First-principles data

Q: What does r²SCAN+rVV10 give for triclinic HgI₂Cl in P1?
A: The mean Bader atomic volume of mercury is 25.3 Å3, the mean Bader atomic volume of iodine is 42.9 Å3 and the mean Bader atomic volume of chlorine is 32.4 Å3.

Q: What does r²SCAN+rVV10 give for monoclinic PuU₂K₂Se₆ in C2/m?
A: The mean Bader atomic volume of potassium is 22.3 Å3, the mean Bader atomic volume of uranium is 21.8 Å3, the mean Bader atomic volume of plutonium is 21.9 Å3 and the mean Bader atomic volume of selenium is 39.5 Å3.

Task: estimate the r²SCAN result for trigonal CoWP₈ in P3̄1c.
Answer: mean Bader atomic volume of tungsten 14.4 Å3, mean Bader atomic volume of cobalt 10.2 Å3 and mean Bader atomic volume of phosphorus 15.0 Å3

Task: estimate the r²SCAN result for tetragonal ZnRhRuTi in P4mm.
Answer: mean Bader atomic volume of titanium 8.9 Å3, mean Bader atomic volume of ruthenium 17.7 Å3, mean Bader atomic volume of rhodium 17.8 Å3 and mean Bader atomic volume of zinc 11.1 Å3

Task: estimate the r²SCAN+rVV10 result for CsFe4HC13O13 in Cc.
Answer: mean Bader atomic volume of cesium 35.2 Å3, mean Bader atomic volume of iron 9.2 Å3, mean Bader atomic volume of hydrogen 6.5 Å3, mean Bader atomic volume of carbon 9.6 Å3 and mean Bader atomic volume of oxygen 19.4 Å3

Q: What does r²SCAN give for rhombohedral IrRu₂Ba₃O₉ in R3̄m?
A: The mean Bader atomic volume of barium is 22.3 Å3, the mean Bader atomic volume of ruthenium is 10.2 Å3, the mean Bader atomic volume of iridium is 11.9 Å3 and the mean Bader atomic volume of oxygen is 12.2 Å3.

Q: What does r²SCAN+U give for tetragonal Cu₂AgCaF₈ in I4̄?
A: The mean Bader atomic volume of silver is 14.0 Å3, the mean Bader atomic volume of calcium is 11.2 Å3, the mean Bader atomic volume of copper is 11.2 Å3 and the mean Bader atomic volume of fluorine is 13.2 Å3.

Task: estimate the r²SCAN result for ZrNi2Ga3 in P6/mmm.
Answer: mean Bader atomic volume of zirconium 15.4 Å3, mean Bader atomic volume of nickel 13.5 Å3 and mean Bader atomic volume of gallium 14.6 Å3

Q: What does r²SCAN give for hexagonal Mn₄Te₃Se in P6̄m2?
A: The mean Bader atomic volume of manganese is 13.3 Å3, the mean Bader atomic volume of tellurium is 34.4 Å3 and the mean Bader atomic volume of selenium is 29.7 Å3.

Q: What does r²SCAN+U give for rhombohedral SnCr₂ZnO₆ in R3?
A: The mean Bader atomic volume of zinc is 9.2 Å3, the mean Bader atomic volume of chromium is 7.8 Å3, the mean Bader atomic volume of tin is 10.2 Å3 and the mean Bader atomic volume of oxygen is 11.7 Å3.

Q: What does r²SCAN+rVV10 give for orthorhombic RaAtBr in Pnma?
A: The mean Bader atomic volume of radium is 31.9 Å3, the mean Bader atomic volume of astatine is 53.5 Å3 and the mean Bader atomic volume of bromine is 37.2 Å3.

Task: estimate the r²SCAN result for EuHBr in P4/nmm.
Answer: mean Bader atomic volume of europium 20.0 Å3, mean Bader atomic volume of hydrogen 10.1 Å3 and mean Bader atomic volume of bromine 32.1 Å3

Q: What does r²SCAN give for hexagonal Al₃Nb₅B in P6₃/mcm?
A: The mean Bader atomic volume of niobium is 16.7 Å3, the mean Bader atomic volume of aluminum is 15.8 Å3 and the mean Bader atomic volume of boron is 11.9 Å3.

Task: estimate the r²SCAN result for trigonal Be₂CaAs₂ in P3̄m1.
Answer: mean Bader atomic volume of calcium 13.3 Å3, mean Bader atomic volume of beryllium 2.8 Å3 and mean Bader atomic volume of arsenic 34.7 Å3

Q: What does r²SCAN give for orthorhombic InNi₅Y₁₂ in Immm?
A: The mean Bader atomic volume of yttrium is 21.7 Å3, the mean Bader atomic volume of nickel is 28.1 Å3 and the mean Bader atomic volume of indium is 46.6 Å3.

Q: What does r²SCAN give for Hf5RuZn4 in P4/mmm?
A: The mean Bader atomic volume of hafnium is 15.7 Å3, the mean Bader atomic volume of ruthenium is 22.1 Å3 and the mean Bader atomic volume of zinc is 18.5 Å3.